{"compound": "amorphous InGaZnO4", "system": "H atom (neighbours Ga at 1.66 Å (which has 4 O), Ga at 1.83 Å (4 O); nearest O at 2.38 and 2.40 Å) at an O vacancy holding one H (charge -1; as H on metal; the missing O was bonded to 2 Ga and 1 Zn; nearest metals Ga at 1.4 Å, Zn at 1.9 Å, Ga at 2.3 Å, Ga at 3.0 Å and Zn at 3.4 Å)", "method": "LAK on r2SCAN geometries", "remark": "such values missed their lab check, which had only other elements; a learned potential made the glass; it may ionize in a larger cell; metals trap two of the electrons, and in HSE06 such forms are almost never as stable as charge +1", "²H quadrupole coupling constant C_Q [MHz]": 0.052, "electric field gradient asymmetry parameter": 0.71}
{"compound": "inward diffusion of O at the N-terminated ε-TaN(10-11) surface", "system": "the most weakly bound atom of an adsorbed layer of 9.5 O atoms/nm² (8 per cell), with the others left on the surface, from its most stable site on the surface to that up to 2.15 Å deep", "method": "BEEF-vdW + harmonic transition-state theory on rescaled rev-vdW-DF2 geometries and vibrations", "remark": "not checked against measurements; the layer reconstructs the surface, and other reconstructions may be lower; metastable, as a structure with a displaced host atom lies lower; the highest saddle may be that of a move along the surface; the saddle leads to a state with a displaced host atom", "log₁₀(k/s⁻¹) at 200 °C": -9.7, "log₁₀(k/s⁻¹) at 300 °C": -5.7, "log₁₀(k/s⁻¹) at 400 °C": -2.9}
{"compound": "amorphous Ga-Zn oxide (Ga:Zn = 2:1)", "system": "O atom (bonded to 2 Ga and 1 Zn; 2.53 Å from the defect) at an O vacancy holding one H (charge -1; as H on metal; the missing O was bonded to 2 Ga and 1 Zn; nearest metals Zn at 1.8 Å, Ga at 1.8 Å, Ga at 2.4 Å, Ga at 3.0 Å and Ga at 3.2 Å)", "method": "r2SCAN", "remark": "such values missed their lab check; a learned potential made the glass; it may ionize in a larger cell; metals trap two of the electrons", "C_Q(¹⁷O) [MHz]": 5.30, "electric field gradient asymmetry parameter": 0.70}
{"compound": "short-circuited TiN(111)/Hf₀.₅Zr₀.₅O₂(001)/TiN(111) capacitor with a polar Pca2_1 film and Ti-terminated electrodes", "system": "8 cation planes thick, ordered alloy, rock-salt TiN strained to fit the film, abrupt single-domain model, polarization counted from cubic fluorite, with Hf in place of all the outermost cations at its top interface, at the top electrode", "method": "RPBE on r2SCAN+rVV10 geometries", "remark": "the same calculation in r2SCAN+rVV10 missed its lab check; includes any change in the interface's bonding", "n-type SBH difference between polarization states (away from minus toward the electrode) [eV]": -0.17}
{"compound": "N₂H₄* → NH₂NH* + H* on Mo(110) already carrying 12.5 × 10¹⁴ CO/cm²", "system": "1.12 nm² cell", "method": "rev-vdW-DF2", "remark": "this method missed its lab check on clean surfaces' barriers", "forward barrier E_a,fwd, referenced to the adsorbed reactant [eV]": 1.27, "activation energy of the reverse reaction from the separately adsorbed products [eV]": 1.93, "TS energy shift, covered minus clean surface, gas-referenced [eV]": 0.77}
{"compound": "Sr-doped layered hexagonal Zn₀.₆₇Mg₀.₃₃O (16.7% of cation sites, layers held flat)", "system": "stress-free, one quasi-random Zn24Mg16Sr8O48 cell", "method": "r2SCAN+rVV10", "average effective coordination number of Zn": 4.2, "d_mean(Zn), bond length [Å]": 2.037, "average effective coordination number of Mg": 4.5, "d_mean(Mg), bond length [Å]": 2.045, "average effective coordination number of Sr": 4.9, "d_mean(Sr), bond length [Å]": 2.360}
{"compound": "an As dangling bond (backed by two Ga and one Al) with added NH2 near the interface of Al2O3 on As-terminated GaAs(001)", "system": "1.0 Å into the GaAs from interface 2, the lower As-terminated (001) face of GaAs against Al2O3", "method": "HSE06", "remark": "one site in one model; the site was built around H, so may be tight; a lower structure may be missing; the passivant also bonds to other atoms; not checked against measurements", "passivation energy with atoms taken from or released to N₂ and H₂ molecules, E_F at mid-gap of GaAs (negative exothermic) [eV]": -0.85, "reaction energy for defect + NH₃ → passivated defect + 1/2 H₂ (negative if exothermic), Fermi level at midgap of GaAs [eV]": 0.26}
{"compound": "unsupported 6-cation-layer (010) slab cleaved from ferroelectric o-HfO₂ (Pca21)", "system": "polar axis c, 2×1 cell, bare, doped with 1 La for Hf and 1 interstitial H per 53 Å² cell, dopants in the second cation layer at the face with the higher vacuum level before doping", "method": "r2SCAN+rVV10", "remark": "not checked against measurements", "avg. effective CN of La": 6.5, "average bond length d_avg at the La site [Å]": 2.419, "average Bader charge on the lanthanum atoms [e]": 2.17, "closest La···H contact distance [Å]": 3.06, "mean per-bond change in bond vector at large distances from the dopants [Å]": 0.02}
{"compound": "C40 MoSi₂", "system": "interstitial phosphorus atom (Pᵢ)", "method": "HSE06", "remark": "an unsure finite-size correction; a lower state may be missing; this method missed its lab check", "trap level E_t − E_v (+/−) [eV]": 0.12, "trap depth E_c − E_t (+/−) [eV]": 0.42}
{"compound": "HfC", "space_group": "Fm3̄m, #225", "system": "iridium diffusion by exchange with a vacancy, on C's site, paired with a vacancy of C, rich limits set by the pure elements or spontaneous vacancies, ignoring other compounds", "method": "r2SCAN", "remark": "this method missed its lab check; diffusion in real samples may be far faster", "E_a for diffusion, equilibrium c_v, Hf-rich [eV]": 3.17, "E_a for diffusion, equilibrium c_v, C-rich [eV]": 4.62}
{"compound": "the aqueous cleavage of the Si-O bond of Si(CH3)F2-OSiH3 (a cluster model of a low-k organosilicate) by H3PO4", "system": "3 further explicit waters, etchant at 1 mol/L, associative path", "method": "ωB97M-V/SMD//B3LYP-D4", "remark": "this method missed its lab check; the change with temperature is unreliable", "largest free energy barrier at 80 °C measured from the reactants or any preceding minimum [kJ/mol]": 80.8, "base-10 logarithm of the per-bond Eyring rate in s⁻¹ at 80 °C and an etchant concentration of 1 mol L⁻¹": 0.9, "largest free energy barrier at 160 °C measured from the reactants or any preceding minimum [kJ/mol]": 98.7, "base-10 logarithm of the per-bond Eyring rate in s⁻¹ at 160 °C and an etchant concentration of 1 mol L⁻¹": 1.0}
{"compound": "hydrogen-terminated GaN(0001̄) surface", "system": "reaction B(C2H5)3(g) + H* → B(C2H5)2* + C2H6(g) (exchange with a surface group; the molecule's C atom bonds to the surface group's H atom, and the rest of the molecule stays on the surface) at a surface N atom, H on three top atoms in four, 1.05 nm² cell", "method": "rev-vdW-DF2//r2SCAN+rVV10", "remark": "not checked against measurements", "adsorption energy before reaction (negative if bound) [eV]": -0.59, "ΔE_rxn from the separated reactants to the separated products [eV]": -0.89, "product-complex energy relative to the separated reactants (products adsorbed, not yet desorbed) [eV]": -1.18, "energy needed to release the adsorbed product into the gas phase [eV]": 0.29}
{"compound": "α-Al2O3", "space_group": "R-3c", "system": "Y on Al's site next to interstitial H, charge -1, atom: O with 3 Al at 1.82 to 1.93 Å and 1 Y at 2.10 Å, 2.1 Å from the defect", "method": "r2SCAN", "ground-state Bader charge of O [e]": -1.61, "Bader charge difference Δq of O (defective minus pristine crystal) [e]": 0.06}
{"compound": "reaction Ir(MeCp)(chd)* → Ir(cyclo[C(CH2)CHCHCHCH])(chd)* + H* on Ir(111) precovered with 5.6 CO per nm²", "system": "1.61 nm² cell, chd: 1,3-cyclohexadiene", "method": "rev-vdW-DF2", "remark": "this method missed its lab check on clean surfaces' barriers; includes a transfer of charge that depends on the cell, and is probably overstated", "forward barrier E_a,fwd, referenced to the adsorbed reactant [eV]": 0.63}
{"compound": "bare (111) slab of bixbyite-phase In₂O₃", "system": "O atom (in HO2; bonded to H and O, and to In of the surface) of reacted H2O2 (split into HO2 (on In) and H (on O)), coverage 0.56 per nm²", "method": "r2SCAN ΔSCF on r2SCAN+rVV10 geometries", "remark": "other products may be lower; less sure, as electrons probably drifted into a level that the hole pulls down", "O 1s core ionization energy (relative to the vacuum level of the surface with no adsorbate, calibrated using one experimental peak) [eV]": 539.21, "E_B(O 1s) − E_B(substrate O 1s) [eV]": 4.27, "final-state contribution to the O 1s core-level shift relative to the substrate peak [eV]": 1.33}
{"compound": "clean GaSb(110)", "system": "reaction Ga(CH3)3(g) → Ga(CH3)2* + CH3* (dissociative adsorption; Ga(CH3)2 goes to the Sb atom and CH3 to the Ga atom) at two bonded surface atoms (bare Ga and bare Sb), 1.58 nm² cell", "method": "rev-vdW-DF2//r2SCAN+rVV10", "remark": "r2SCAN+rVV10 missed its lab check on barriers", "transition-state energy relative to the adsorbed state [eV]": 0.28, "E_TS relative to separated reactants [eV]": -0.40, "reverse barrier [eV]": 0.59, "overall reaction barrier, maximum energy rise from any state to a subsequent state [eV]": 0.28}